Calculated properties

* ordered CuGa0.5Al0.5O2 (Pnnm, #58): DFT-PBE theoretical minimum direct band gap 1.320 eV
* chalcopyrite AgInSe2 (I-42d), (110) surface, 8.8 Å film: DFT-PBE theoretical minimum direct band gap 1.013 eV [observed: bulk AgInSe2 (chalcopyrite, I-42d): band gap = 1.24 eV]
* Te5Se (100) (P2, #3), d_slab = 5.8 Å: rSCAN theoretical minimum direct band gap 0.892 eV
* Rb2SnF6 (rubidium hexafluorostannate) (P-3m1, #164), (10-10) slab, d_slab = 5.4 Å: DFT-PBE theoretical minimum direct band gap 5.247 eV
* LaLuO3 (P3m1), (11-20) surface, 3.8 Å film: DFT-PBEsol theoretical minimum direct band gap 3.144 eV [observed: bulk LaLuO3 (perovskite, Pnma): optical gap = 5.6 eV]
* ordered Si0.5Sn0.5 (10-10) (P63mc, #186), film thickness: 11.1 Å, termination: H: DFT-PBEsol theoretical minimum direct band gap 0.745 eV
* GaAs (gallium(III) arsenide), (110) slab, d_slab = 10.2 Å: GLLB-SC theoretical minimum direct band gap 1.818 eV [observed: bulk GaAs (F-43m): band gap = 1.4 eV (300 K)]
* SnSeS (P1, #1), two-dimensional structure, 1 monolayer: HSE06@PBE theoretical minimum direct band gap 2.134 eV
* rock-salt barium sulphide (110), d_slab = 13.3 Å: DFT-PBE theoretical minimum direct band gap 2.049 eV [observed: bulk BaS (NaCl type, Fm-3m): smallest direct gap = 3.94 eV (single crystal, 2 K, direct gap at X point)]
* BiSbSeTe2 (R3m, #160): PBE+D3 (remark: doubtful: the gap is so narrow that the bands may be crossed or inverted) theoretical minimum direct band gap 0.135 eV
* CdTe (cadmium telluride): DFT-PBEsol theoretical minimum direct band gap 0.646 eV [observed: band gap = 1.44 eV (298 K)]
* B1 magnesium sulphide (001), d_slab = 10.4 Å: DFT-r2SCAN theoretical minimum direct band gap 4.018 eV
* lithium lutetium chloride Li2LuCl5 (I4/m, #87), (100) slab, d_slab = 12.1 Å: HSE06@PBE theoretical minimum direct band gap 5.056 eV
* lanthanum lutetium nitride LaLuN2 (P4/mmm, #123), (110) slab, d_slab = 12.4 Å: DFT-PBEsol (remark: doubtful: the gap is so narrow that the bands may be crossed or inverted) theoretical minimum direct band gap 0.111 eV
* CuPt-ordered Ga0.5Al0.5As (11-20), d_slab = 8.0 Å: HSE06@PBE theoretical minimum direct band gap 2.163 eV
* TlBiSeTe (11-20) (R3m, #160), d_slab = 8.7 Å: HSE06@PBE theoretical minimum direct band gap 1.538 eV